Relaxed structures from a DFT study of these cases:
- an N vacancy with added O near the interface of SiO2 on Si3N4
- an N vacancy near the interface of SiO2 on Si3N4

They can include metastable forms and reference structures, such as a clean host or a free molecule. Learned potentials proposed many of the starting structures, and made any amorphous part.

A periodic cell (H11N80O76Si97, net moment 1 μB), relaxed in r2SCAN:
264
Lattice="11.3 0 0 0 11.3 0 0.0291 0.0511 25.4063" pbc="T T T"
O 6.308 10.132 0.125
Si 6.884 8.614 0.226
N 1.806 6.457 0.327
Si 3.223 9.719 0.296
O 10.521 10.576 0.304
O 8.991 5.903 0.36
N 10.729 7.851 0.405
Si 9.639 2.235 0.667
O 5.003 5.911 0.781
N 4.195 8.353 0.798
O 11.095 2.925 0.91
N 1.683 9.254 0.861
Si 1.167 1.997 1.036
Si 6.133 4.785 1.07
N 3.784 11.134 1.079
N 8.314 3.083 1.275
Si 3.488 3.815 1.312
Si 5.518 10.9 1.272
Si 10.02 6.606 1.39
N 6.276 1.027 1.608
O 2.567 2.523 1.657
N 5.097 3.5 1.716
N 9.271 0.85 1.808
N 6.642 7.954 1.81
Si 1.534 6.116 1.947
Si 10.631 11.111 1.868
N 11.212 5.489 1.978
Si 7.786 1.582 2.063
N 0.688 0.866 2.2
N 2.727 4.949 2.325
N 7.123 5.268 2.413
Si 5.042 8.4 2.355
Si 1.312 9.174 2.559
Si 5.528 2.144 2.717
Si 8.05 3.879 2.788
N 10.99 9.754 2.84
N 5.215 10.038 2.79
Si 7.409 6.911 2.928
N 9.165 7.101 2.878
H 10.276 9.038 2.933
Si 3.765 11.003 2.877
N 1.482 7.525 3.06
N 7.088 2.535 3.401
Si 10.992 4.593 3.433
H 3.639 6.849 3.425
N 2.391 10.163 3.5
N 4.315 1.251 3.626
N 0.892 3.407 3.724
N 9.508 3.815 3.718
N 4.412 7.455 3.655
Si 0.718 1.677 3.814
Si 2.394 4.227 3.841
H 9.735 1.847 4.07
N 10.474 1.264 4.434
Si 9.676 6.701 4.51
N 11.175 5.971 4.623
N 6.833 7.35 4.556
N 2.425 5.652 4.725
Si 1.351 6.901 4.712
N 1.964 1.12 4.892
N 3.434 3.505 4.992
Si 3.528 1.843 5.099
N 8.461 5.526 5.079
Si 5.246 7.171 5.126
Si 1.896 10.694 5.086
H 7.429 2.432 5.196
Si 9.047 3.993 5.442
N 0.329 10.395 5.664
Si 10.285 0.298 5.77
N 9.28 7.755 5.825
Si 7.802 6.809 5.886
N 8.079 2.683 5.952
Si 3.303 4.969 5.962
N 4.869 5.636 6.003
N 1.853 7.683 6.204
N 3.073 10.121 6.229
N 8.925 10.665 6.258
H 10.856 4.977 6.378
H 5.548 10.652 6.412
N 5.07 8.245 6.511
N 4.172 1.515 6.681
N 10.173 4.281 6.657
Si 3.364 8.498 6.78
Si 9.309 9.062 6.871
Si 4.276 11.111 6.96
N 10.732 0.84 7.309
N 2.267 5.159 7.374
Si 5.799 5.237 7.41
N 7.022 6.506 7.354
Si 0.364 10.63 7.369
Si 7.473 2.46 7.54
N 6.066 3.511 7.631
Si 1.823 6.79 7.745
N 7.711 9.129 7.713
Si 7.986 10.865 7.735
Si 6.354 8.088 7.782
N 6.802 0.841 7.908
N 10.767 9.277 7.946
N 1.633 0.207 8.141
Si 4.667 2.537 8.082
N 0.579 3.144 8.29
Si 10.246 3.778 8.253
N 3.176 7.679 8.319
Si 0.522 1.48 8.416
N 8.923 2.69 8.513
Si 1.951 4.054 8.639
N 4.211 10.827 8.688
N 4.9 5.503 8.824
N 3.263 3.079 8.885
N 0.586 6.963 8.959
Si 5.653 0.36 9.218
N 8.867 11.129 9.194
Si 0.238 8.62 9.317
Si 4.312 6.983 9.427
N 5.684 8.062 9.37
Si 2.593 10.97 9.435
Si 9.388 1.433 9.599
H 5.256 4.931 9.582
N 10.218 4.851 9.592
N 5.098 1.848 9.705
N 1.682 9.568 9.882
N 11.075 1.25 9.985
H 9.338 4.906 10.085
N 1.698 4.823 10.173
Si 0.24 5.742 10.208
N 6.433 10.619 10.284
Si 3.569 2.29 10.426
N 2.413 0.991 10.675
Si 5.844 9.084 10.708
Si 8.014 11.14 10.671
N 10.896 8.73 10.912
N 8.4 1.535 10.98
N 3.872 6.471 11.032
H 8.787 7.101 11.048
Si 0.633 0.869 11.398
Si 2.929 5.02 11.353
O 4.349 9.009 11.388
Si 1.175 9.248 11.487
N 3.667 3.469 11.721
N 11.16 6.28 11.837
Si 9.97 7.577 11.784
O 6.818 8.727 11.981
Si 3.772 7.71 12.256
N 0.99 10.709 12.326
N 8.53 10.716 12.266
N 2.047 8.032 12.376
Si 8.998 1.121 12.505
N 10.694 1.553 12.617
O 2.23 5.422 12.782
O 5.514 4.832 12.944
Si 1.16 6.633 12.921
Si 7.21 9.947 13.028
N 5.877 11.078 13.147
Si 4.494 3.578 13.281
N 9.608 8.208 13.333
H 10.111 9.078 13.483
O 7.985 1.611 13.694
O 5.42 2.331 13.682
N 4.723 7.264 13.717
Si 4.381 10.398 13.738
O 3.115 0.128 13.881
Si 5.992 6.055 13.896
O 7.481 6.765 13.887
Si 1.594 10.807 13.919
Si 6.448 1.163 14.027
O 1.17 2.967 14.137
Si 11.29 1.868 14.168
O 0.815 6.885 14.497
Si 8.399 7.985 14.522
O 3.532 3.765 14.62
O 0.626 0.484 14.736
O 1.522 9.415 14.693
N 7.464 9.435 14.663
O 10.187 2.298 15.25
O 6.127 5.239 15.304
Si 4.505 8.008 15.294
N 4.766 9.692 15.268
Si 2.183 3.252 15.387
Si 1.517 8 15.457
O 6.409 0.568 15.555
O 3.037 7.577 15.797
Si 6.327 10.23 15.78
O 9.096 7.826 15.973
O 2.381 1.841 16.212
O 1.416 4.303 16.414
O 5.619 7.452 16.365
Si 6.304 6.009 16.711
Si 10.183 2.036 16.845
O 10.477 5.824 16.812
O 0.813 8.221 16.886
O 8.712 1.513 17.202
Si 9.278 6.823 17.227
O 0.055 1.042 17.321
O 7.807 6.121 17.309
Si 1.659 0.91 17.375
Si 0.145 4.67 17.4
O 6.377 10.006 17.39
O 1.92 10.587 17.469
O 10.458 3.416 17.61
O 5.459 5.149 17.744
Si 1.194 9.257 18.091
O 4.708 2.79 18.338
Si 7.974 1.822 18.6
O 7.302 3.298 18.584
O 4.389 0.15 18.737
O 2.281 1.582 18.716
Si 5.808 3.923 18.721
O 9.638 7.522 18.66
O 11.065 9.713 18.711
Si 5.876 10.806 18.716
O 6.801 0.793 18.879
O 0.592 5.116 18.876
Si 3.85 1.644 19.102
O 2.078 8.417 19.19
Si 9.964 8.858 19.541
O 9.079 1.527 19.735
O 8.553 9.598 19.795
O 6.026 9.88 20.041
O 5.731 4.618 20.172
O 3.834 6.565 20.179
Si 0.743 4.973 20.48
Si 2.505 7.474 20.462
O 3.95 2.124 20.643
O 1.848 3.808 20.693
O 1.318 6.441 20.918
Si 7.394 9.856 20.916
O 10.621 8.752 21.035
Si 4.833 5.62 21.066
Si 8.999 1.002 21.266
O 10.665 4.545 21.281
Si 3.143 3.245 21.482
O 10.281 0.077 21.601
O 7.711 11.33 21.557
O 2.901 8.448 21.706
O 3.983 4.555 21.955
O 5.791 6.55 21.954
O 7.315 8.703 22.046
O 8.967 2.417 22.059
Si 10.862 9.962 22.121
O 1.142 10.259 22.354
Si 10.064 3.552 22.46
O 2.677 2.447 22.784
Si 6.821 7.384 22.871
Si 2.207 9.196 22.949
O 11.303 2.661 22.972
O 8.092 6.448 23.257
O 10.146 9.457 23.476
Si 1.424 2.916 23.658
O 9.373 4.324 23.711
O 1.46 4.599 23.727
O 1.289 8.133 23.771
O 3.686 6.532 23.987
O 3.237 9.817 24.05
Si 8.339 5.343 24.43
N 6.122 7.766 24.385
Si 2.548 5.487 24.559
H 9.538 1.798 24.703
O 1.522 1.854 24.883
O 6.924 4.741 25.004
Si 4.71 7.152 25.121
Si 9.974 9.258 25.065
O 3.364 4.222 25.169
O 8.453 8.879 25.328
Si 1.086 7.976 25.363

A periodic cell (H11N80O76Si97, net moment 1 μB), relaxed in r2SCAN:
264
Lattice="11.3 0 0 0 11.3 0 0.0291 0.0511 25.4063" pbc="T T T"
O 6.314 10.147 0.124
Si 6.88 8.626 0.232
N 1.805 6.474 0.325
Si 3.224 9.738 0.293
O 10.51 10.592 0.313
O 9 5.912 0.367
N 10.73 7.867 0.416
Si 9.643 2.258 0.68
O 4.997 5.931 0.788
N 4.196 8.372 0.802
O 11.098 2.951 0.923
N 1.683 9.274 0.857
Si 1.165 2.015 1.049
Si 6.13 4.809 1.082
N 3.789 11.155 1.07
N 8.317 3.107 1.283
Si 3.49 3.831 1.309
Si 5.523 10.921 1.267
Si 10.022 6.621 1.402
N 6.281 1.049 1.602
O 2.57 2.538 1.657
N 5.098 3.52 1.717
N 9.275 0.874 1.822
N 6.641 7.97 1.82
Si 1.539 6.135 1.947
Si 10.63 11.129 1.877
N 11.218 5.51 1.986
Si 7.788 1.604 2.068
N 0.685 0.885 2.21
N 2.728 4.966 2.319
N 7.119 5.29 2.428
Si 5.042 8.423 2.362
Si 1.316 9.195 2.558
Si 5.532 2.164 2.715
Si 8.05 3.9 2.796
N 10.993 9.771 2.843
N 5.218 10.063 2.785
Si 7.411 6.933 2.945
N 9.166 7.111 2.895
H 10.281 9.054 2.942
Si 3.768 11.026 2.867
N 1.492 7.545 3.058
N 7.088 2.554 3.406
Si 10.998 4.616 3.439
H 3.644 6.888 3.464
N 2.394 10.189 3.489
N 4.319 1.27 3.614
N 0.897 3.428 3.729
N 9.509 3.848 3.725
N 4.422 7.492 3.68
Si 0.722 1.698 3.825
Si 2.402 4.246 3.835
H 9.733 1.851 4.096
N 10.483 1.283 4.456
Si 9.678 6.714 4.531
N 11.183 5.994 4.629
N 6.849 7.381 4.578
N 2.44 5.673 4.718
Si 1.362 6.921 4.707
N 1.977 1.145 4.891
N 3.458 3.528 4.973
Si 3.543 1.865 5.089
N 8.46 5.544 5.118
Si 5.264 7.21 5.149
Si 1.911 10.717 5.081
H 7.45 2.438 5.21
Si 9.061 4.009 5.451
N 0.351 10.409 5.665
Si 10.311 0.312 5.794
N 9.291 7.771 5.847
Si 3.331 4.986 5.946
Si 7.81 6.84 5.92
N 8.113 2.685 5.956
N 4.89 5.669 6.013
N 1.87 7.7 6.197
N 3.104 10.138 6.201
H 5.605 10.7 6.257
N 8.955 10.667 6.279
H 10.892 4.975 6.369
N 5.087 8.282 6.547
N 10.209 4.279 6.646
N 4.216 1.53 6.653
Si 3.371 8.527 6.78
Si 9.333 9.071 6.898
Si 4.355 11.116 6.887
N 10.762 0.838 7.336
N 2.301 5.158 7.356
Si 5.825 5.262 7.418
N 7.024 6.558 7.397
Si 0.392 10.635 7.374
Si 7.515 2.473 7.549
N 6.108 3.54 7.617
Si 1.843 6.78 7.719
Si 6.35 8.142 7.832
N 7.727 9.154 7.763
Si 8.038 10.889 7.759
N 6.845 0.844 7.886
N 10.798 9.275 7.944
N 1.663 0.19 8.143
Si 4.714 2.55 8.054
Si 10.291 3.764 8.238
N 0.627 3.132 8.258
N 3.187 7.673 8.303
Si 0.556 1.468 8.462
N 8.961 2.693 8.522
Si 1.991 4.041 8.615
N 4.299 10.787 8.601
N 4.936 5.531 8.842
N 3.319 3.093 8.869
N 0.602 6.942 8.922
Si 5.694 0.357 9.178
N 8.902 11.158 9.224
Si 0.287 8.601 9.292
Si 4.304 6.993 9.417
Si 2.674 10.945 9.394
N 5.614 8.138 9.463
Si 9.441 1.464 9.648
N 10.241 4.85 9.572
H 5.295 4.96 9.599
N 5.177 1.86 9.652
N 1.754 9.52 9.863
N 11.121 1.301 10.029
N 1.729 4.833 10.141
H 9.421 4.752 10.153
Si 0.262 5.736 10.177
N 6.454 10.643 10.306
Si 3.64 2.244 10.384
N 2.629 0.882 10.601
Si 8.045 11.186 10.691
Si 5.912 9.126 10.794
N 10.918 8.704 10.871
N 8.393 1.575 10.998
N 3.881 6.496 11.02
H 8.805 7.075 11.004
Si 2.934 4.995 11.326
Si 0.711 1.087 11.519
Si 1.161 9.292 11.452
N 3.683 3.464 11.686
Si 9.982 7.562 11.738
N 11.177 6.27 11.811
O 4.468 9.132 11.948
O 6.942 8.708 11.978
Si 3.72 7.562 12.338
N 0.894 10.731 12.274
N 8.618 10.752 12.267
N 2.052 8.06 12.409
Si 8.972 1.184 12.548
N 10.591 1.626 12.697
O 2.264 5.463 12.757
Si 1.145 6.637 12.912
O 5.589 4.707 12.958
Si 7.372 9.929 13.029
N 6 11.037 13.046
Si 4.467 3.528 13.261
N 9.59 8.182 13.293
Si 4.552 10.257 13.405
H 10.133 9.022 13.479
O 3.192 11.072 13.52
O 5.276 2.197 13.642
O 7.903 1.641 13.713
N 4.665 7.059 13.738
Si 1.594 10.778 13.803
Si 6.016 5.939 13.913
O 7.458 6.732 13.881
Si 6.399 1.127 13.995
Si 0.031 1.94 14.154
O 1.118 3.136 14.223
O 0.785 6.889 14.484
Si 8.411 7.929 14.509
O 0.855 0.612 14.648
O 3.541 3.781 14.616
O 1.419 9.449 14.692
N 7.521 9.412 14.667
N 4.801 9.517 14.931
O 10.231 2.264 15.283
O 6.185 5.165 15.335
Si 4.469 7.885 15.252
Si 2.193 3.307 15.428
Si 1.462 8.029 15.441
O 6.306 0.487 15.5
Si 6.255 10.149 15.675
O 2.985 7.604 15.782
O 9.12 7.747 15.946
O 2.402 1.881 16.241
O 5.573 7.386 16.347
O 1.501 4.365 16.502
Si 6.303 5.968 16.731
O 10.455 5.753 16.84
Si 10.231 2.005 16.861
O 0.786 8.219 16.888
O 8.736 1.537 17.188
Si 9.284 6.787 17.238
O 0.067 0.949 17.29
O 7.79 6.131 17.35
O 6.136 9.919 17.281
Si 1.674 0.89 17.361
Si 0.186 4.661 17.449
O 1.96 10.563 17.459
O 10.586 3.346 17.669
O 5.445 5.118 17.756
Si 1.203 9.249 18.09
O 4.675 2.768 18.357
Si 7.953 1.777 18.567
O 7.26 3.243 18.599
O 9.656 7.52 18.649
Si 5.817 10.751 18.65
O 6.815 0.686 18.721
O 2.249 1.555 18.728
Si 5.78 3.892 18.741
O 11.084 9.714 18.727
O 4.359 0.139 18.775
O 0.577 5.168 18.921
Si 3.813 1.63 19.127
O 2.08 8.395 19.186
Si 9.973 8.855 19.539
O 9.032 1.492 19.726
O 8.554 9.588 19.772
O 6.024 9.828 19.969
O 5.714 4.6 20.185
O 3.832 6.562 20.2
Si 0.733 4.992 20.518
Si 2.505 7.475 20.477
O 3.92 2.118 20.662
O 1.831 3.816 20.709
Si 7.375 9.838 20.874
O 1.323 6.451 20.967
O 10.607 8.747 21.042
Si 4.827 5.61 21.084
Si 8.963 0.99 21.26
O 10.65 4.555 21.304
Si 3.123 3.246 21.501
O 7.664 11.319 21.518
O 10.241 0.066 21.608
O 2.9 8.472 21.704
O 8.952 2.41 22.046
O 3.971 4.55 21.972
O 5.795 6.53 21.969
O 7.294 8.696 22.017
Si 10.846 9.959 22.127
O 1.125 10.268 22.351
Si 10.041 3.548 22.467
O 2.655 2.448 22.8
Si 6.818 7.389 22.873
Si 2.199 9.214 22.948
O 11.283 2.665 22.985
O 8.097 6.468 23.269
O 10.139 9.458 23.486
Si 1.403 2.922 23.672
O 9.344 4.319 23.714
O 1.448 4.606 23.738
O 1.285 8.149 23.771
O 3.683 6.545 23.988
O 3.231 9.835 24.046
Si 8.336 5.358 24.441
N 6.118 7.781 24.386
Si 2.544 5.499 24.56
H 9.545 1.814 24.72
O 1.505 1.86 24.895
O 6.919 4.767 25.016
Si 4.705 7.168 25.124
Si 9.97 9.27 25.078
O 3.366 4.235 25.165
O 8.451 8.882 25.339
Si 1.084 7.993 25.364

A periodic cell (H11N80O76Si97, charge -1), relaxed in r2SCAN:
264
Lattice="11.3 0 0 0 11.3 0 0.0291 0.0511 25.4063" pbc="T T T"
O 6.32 10.14 0.12
Si 6.895 8.621 0.22
N 1.817 6.464 0.327
Si 3.238 9.726 0.292
O 10.529 10.585 0.307
O 9.012 5.904 0.355
N 10.742 7.859 0.406
Si 9.651 2.244 0.669
O 5.017 5.916 0.776
N 4.207 8.359 0.793
O 11.108 2.936 0.906
N 1.696 9.265 0.856
Si 1.178 2.007 1.04
Si 6.147 4.791 1.071
N 3.799 11.143 1.075
N 8.329 3.095 1.279
Si 3.5 3.825 1.315
Si 5.531 10.909 1.27
Si 10.032 6.614 1.392
N 6.291 1.036 1.607
O 2.579 2.533 1.657
N 5.11 3.507 1.714
N 9.282 0.86 1.806
N 6.653 7.962 1.801
Si 10.643 11.123 1.872
N 11.224 5.501 1.981
Si 1.546 6.129 1.951
Si 7.799 1.594 2.066
N 0.699 0.877 2.2
N 2.74 4.962 2.322
N 7.136 5.277 2.41
Si 5.053 8.407 2.352
Si 1.328 9.189 2.56
Si 5.542 2.153 2.719
Si 8.065 3.892 2.794
N 11.003 9.765 2.837
N 5.227 10.046 2.784
Si 7.418 6.922 2.927
N 9.174 7.117 2.869
H 10.291 9.048 2.931
Si 3.779 11.015 2.878
N 1.495 7.54 3.057
N 7.101 2.546 3.401
Si 11.003 4.616 3.443
H 3.642 6.863 3.416
N 2.402 10.181 3.499
N 4.331 1.263 3.625
N 4.421 7.46 3.643
N 0.903 3.427 3.72
N 9.52 3.835 3.726
Si 0.732 1.698 3.815
Si 2.406 4.247 3.842
H 9.758 1.904 4.079
N 10.483 1.293 4.422
Si 9.687 6.731 4.508
N 6.834 7.363 4.543
N 11.185 5.998 4.621
N 2.434 5.672 4.719
Si 1.366 6.925 4.719
N 1.981 1.144 4.881
N 3.449 3.529 4.986
Si 3.542 1.867 5.102
N 8.476 5.556 5.068
Si 5.247 7.188 5.125
Si 1.906 10.719 5.09
H 7.43 2.467 5.214
Si 9.054 4.027 5.455
N 0.336 10.437 5.659
Si 10.295 0.341 5.771
N 9.279 7.793 5.804
Si 7.806 6.834 5.877
N 8.079 2.727 5.965
Si 3.306 4.995 5.968
N 4.868 5.663 6.015
N 1.87 7.712 6.198
N 3.081 10.152 6.228
N 8.928 10.715 6.239
H 10.859 5.016 6.401
H 5.548 10.684 6.424
N 5.078 8.278 6.486
N 4.183 1.549 6.678
N 10.177 4.316 6.67
Si 3.378 8.528 6.788
Si 9.309 9.108 6.847
Si 4.275 11.147 6.97
N 10.746 0.89 7.301
N 7.026 6.531 7.339
N 2.272 5.192 7.368
Si 5.783 5.283 7.445
Si 0.37 10.673 7.37
Si 7.472 2.506 7.558
N 6.063 3.556 7.649
N 7.714 9.169 7.675
Si 7.985 10.907 7.722
Si 1.842 6.828 7.754
Si 6.365 8.118 7.758
N 6.803 0.886 7.903
N 10.76 9.315 7.916
N 1.639 0.249 8.141
Si 4.668 2.571 8.095
N 0.589 3.189 8.308
Si 10.253 3.815 8.272
N 3.189 7.721 8.324
Si 0.531 1.524 8.425
N 8.925 2.729 8.529
Si 1.965 4.105 8.656
N 4.205 10.867 8.688
N 3.258 3.103 8.88
N 4.883 5.558 8.86
N 0.577 6.997 8.932
Si 5.652 0.398 9.219
N 8.881 11.159 9.171
N 5.727 8.077 9.326
Si 0.211 8.649 9.294
Si 2.585 10.996 9.449
Si 4.316 7.057 9.499
Si 9.384 1.461 9.607
N 10.233 4.892 9.599
H 5.242 4.979 9.612
N 5.094 1.881 9.713
N 1.63 9.612 9.863
N 11.07 1.287 9.986
H 9.376 4.918 10.132
N 1.746 4.907 10.169
Si 0.263 5.786 10.208
N 6.454 10.642 10.239
Si 3.559 2.336 10.436
Si 5.819 9.124 10.643
N 2.4 1.026 10.682
Si 8.024 11.138 10.652
N 10.846 8.742 10.876
N 8.394 1.529 10.984
N 3.903 6.607 11.119
H 8.76 7.091 11.061
O 4.272 9.101 11.124
Si 0.61 0.882 11.405
Si 2.982 5.143 11.376
Si 1.123 9.258 11.468
N 3.675 3.534 11.704
N 11.154 6.299 11.827
Si 9.954 7.577 11.773
O 6.743 8.703 11.938
N 8.498 10.686 12.246
N 1.991 8.069 12.35
N 0.937 10.717 12.312
Si 3.812 8.044 12.412
Si 8.953 1.094 12.519
N 10.653 1.548 12.628
O 2.213 5.44 12.789
Si 1.164 6.663 12.908
O 5.59 4.757 12.986
Si 7.17 9.898 13.004
N 5.81 10.961 13.136
Si 4.496 3.563 13.263
N 9.608 8.207 13.327
H 10.102 9.082 13.475
O 5.327 2.238 13.622
O 7.895 1.546 13.68
Si 4.32 10.118 13.678
N 4.764 7.171 13.811
O 3.118 11.255 13.839
Si 6.025 6.005 13.929
O 7.52 6.72 13.873
Si 1.575 10.761 13.902
Si 6.346 1.067 13.988
O 1.157 2.963 14.134
Si 11.283 1.855 14.162
O 0.803 6.863 14.495
Si 8.399 7.96 14.51
O 3.536 3.761 14.612
N 7.45 9.397 14.646
O 0.652 0.486 14.724
O 1.415 9.39 14.71
O 10.178 2.271 15.25
O 6.225 5.205 15.349
N 4.746 9.609 15.3
Si 2.189 3.243 15.368
Si 4.515 7.926 15.353
O 6.345 0.523 15.536
Si 1.496 7.974 15.461
O 3.01 7.554 15.823
Si 6.284 10.184 15.756
O 9.086 7.795 15.973
O 2.398 1.832 16.199
O 1.42 4.28 16.415
O 5.593 7.391 16.477
Si 10.193 2.009 16.84
O 10.479 5.803 16.82
Si 6.332 5.972 16.756
O 0.801 8.191 16.905
O 8.729 1.472 17.21
Si 9.287 6.811 17.235
Si 1.68 0.889 17.349
O 0.074 1.025 17.314
Si 0.148 4.646 17.392
O 7.824 6.11 17.387
O 6.4 9.983 17.379
O 1.939 10.565 17.454
O 10.462 3.39 17.61
O 5.483 5.087 17.769
Si 1.213 9.238 18.081
O 4.744 2.738 18.365
Si 7.995 1.779 18.606
O 7.334 3.258 18.617
O 2.301 1.55 18.7
Si 5.838 3.874 18.746
O 9.675 7.519 18.663
O 11.101 9.714 18.732
Si 5.896 10.768 18.701
O 4.406 0.107 18.755
O 6.82 0.756 18.896
O 0.598 5.09 18.873
Si 3.863 1.6 19.107
O 2.103 8.404 19.189
Si 9.995 8.852 19.541
O 9.105 1.491 19.74
O 8.585 9.594 19.801
O 6.051 9.846 20.034
O 5.755 4.578 20.197
O 3.857 6.544 20.18
Si 0.753 4.958 20.472
Si 2.527 7.457 20.453
O 3.94 2.088 20.651
O 1.85 3.787 20.696
O 1.339 6.422 20.91
Si 7.415 9.84 20.909
O 10.641 8.74 21.043
Si 4.85 5.595 21.067
Si 9.016 0.984 21.271
O 10.674 4.537 21.282
Si 3.148 3.224 21.48
O 10.302 0.071 21.618
O 7.729 11.31 21.567
O 2.919 8.427 21.706
O 3.986 4.536 21.952
O 5.804 6.527 21.961
O 7.333 8.686 22.041
O 8.98 2.403 22.058
Si 10.886 9.952 22.122
O 1.166 10.251 22.348
Si 10.073 3.543 22.457
O 2.685 2.442 22.793
Si 6.833 7.374 22.868
Si 2.228 9.186 22.943
O 11.313 2.66 22.977
O 8.106 6.444 23.259
O 10.172 9.455 23.481
Si 1.433 2.917 23.663
O 9.379 4.316 23.708
O 1.468 4.601 23.733
O 1.306 8.131 23.771
O 3.696 6.534 23.986
O 3.255 9.814 24.044
Si 8.353 5.34 24.431
N 6.133 7.77 24.38
Si 2.558 5.492 24.562
H 9.547 1.808 24.706
O 1.532 1.857 24.887
O 6.937 4.743 25.004
Si 4.722 7.158 25.118
Si 9.987 9.265 25.069
O 3.376 4.228 25.169
O 8.464 8.886 25.319
Si 1.099 7.984 25.363
